Simulation summary

When NaLi₂ScP₂ (P3̄m1) is calculated with DFT-r2SCAN, the electron effective mass is 0.58 m0.